DFT results

We ran r²SCAN on Ba₂AuF₆ in Cmce, no. 64 and found that its average Bader volume of Ba is 24.1 Å3, its average Bader volume of Au is 19.6 Å3 and its average Bader volume of F is 14.1 Å3.
We ran r²SCAN+rVV10 on GdSbSe in P4/nmm, no. 129 and found that its average Bader volume of Gd is 17.7 Å3, its average Bader volume of Sb is 28.4 Å3 and its average Bader volume of Se is 30.3 Å3.
We ran r²SCAN on MgRuIn₂ in Cmcm, no. 63 and found that its average Bader volume of Mg is 6.8 Å3, its average Bader volume of Ru is 25.5 Å3 and its average Bader volume of In is 23.0 Å3.
We ran r²SCAN+rVV10 on K₂BiAuCl₆ in P1, no. 1 and found that its average Bader volume of K is 22.0 Å3, its average Bader volume of Bi is 20.6 Å3, its average Bader volume of Au is 30.5 Å3 and its average Bader volume of Cl is 33.8 Å3.